Simulation summary

## clean (110) facet of W, Mo(CO)6 adsorbed on a full inhibitor layer of (dimethylamino)dimethyl(octyl)silane (bound by SiMe2(nOct)(NMe2) → SiC11H26N* + CH3*; 1.3 per nm²), less one molecule per cell,, slab cell with a surface area of 1.48 nm²
r²SCAN+rVV10 results
nearest-neighbor distance from the molecule's O to surface W: 2.32 angstrom
z(Mo, precursor) − z(top heavy atom, undisturbed layer): 1.4 angstrom
total Bader charge of the adsorbed molecule: -0.18 e